{"compound": "monolayer α-In2Se3-type In2Se2Te whose planes run Se, In, Se, In, Te from the bottom", "system": "polar phase with the 4-coordinated metal on the bottom, coherent switching, fixed cell", "method": "HSE06 on r2SCAN+rVV10 geometries", "remark": "not checked against measurements; not at this method's own saddle", "polar-to-reversed switching barrier [meV per 5-atom cell]": 122.17}
{"compound": "In2Te3 monolayer (α-In2Se3 prototype)", "system": "uniform switching path, fixed lattice constants", "method": "r²SCAN", "remark": "not checked against measurements", "switching energy barrier [meV per 5-atom cell]": 83.26}
{"compound": "an α-In2Se3-type monolayer of Al2Te3", "system": "uniform polarization reversal at fixed lattice", "method": "DFT-LDA", "remark": "not checked against measurements; the gap closes away from the polar form, so it's sensitive to the k-mesh", "switching energy barrier [meV per 5-atom cell]": 65.07}
{"compound": "α-In2Se3-type monolayer of AlInSSe2 with Se-Al-S-In-Se stacking from the bottom", "system": "polar phase with the 4-coordinated metal on the bottom, coherent switching, fixed cell", "method": "GGA-PBEsol", "remark": "not checked against measurements", "polar-to-reversed switching barrier [meV per 5-atom cell]": 247.23, "barrier for switching back from the reversed form [meV per 5-atom cell]": 78.67}